Calculated properties

## hexagonal La2O3, Zr-Hf pair (Zr(La)–Hf(La)), charge +1, spin 1/2, about Cs symmetry, nucleus: La with 7 O at 2.36 to 2.79 Å, 6.49 Å from the atom with the most spin, mean of 2 alike
r2SCAN on HSE06 geometries results
remark: this charge is never the stable one; the isotropic part lacks core polarization
isotropic part of the ¹³⁹La hyperfine tensor: 13.9 MHz
¹³⁹La dipolar hyperfine term A_dip (A∥ = A_iso + 2A_dip): -0.29 MHz